{"formula": "Si dangling bond (backed by three Si) with added SH near the interface of SiO2 on Si0.75Ge0.25(001) strained to Si", "case": "depth in Si0.75Ge0.25 = 0.8 Å, relative to interface 2", "xc": "HSE", "remark": "one site in one model; the site was built around H, so may be tight; a lower structure may be missing; its depth differs with its charge; not checked against measurements", "binding energy (positive if bound) relative to a free SH radical, charge 0 before and after [eV]": 2.34, "SH dissociation energy to the free SH radical, Fermi level at the valence-band edge of Si0.75Ge0.25 [eV]": 2.34, "passivation energy relative to a free SH radical (positive for binding), mid-gap Fermi level in Si0.75Ge0.25 [eV]": 2.34, "SH removal energy to a free SH radical with EF at the Si0.75Ge0.25 conduction-band minimum [eV]": 2.10}
{"formula": "O vacancy plus added SH near the interface between amorphous SiO2 and the amorphous InGaZnO4 beneath it", "case": "at a depth of 1.3 Å in amorphous InGaZnO4 from interface 1", "xc": "HSE", "remark": "one site in one model; a lower structure may be missing; the passivant doesn't stay bonded at the defect; includes a wider rearrangement of the stack; an unsure charge correction; not checked against measurements", "binding energy relative to an isolated SH radical (positive if bound) with the Fermi level at the valence band maximum of amorphous InGaZnO4 [eV]": 8.16, "SH binding energy Eb (vs. free radical, positive = bound, EF at a-InGaZnO4 midgap) [eV]": 3.75}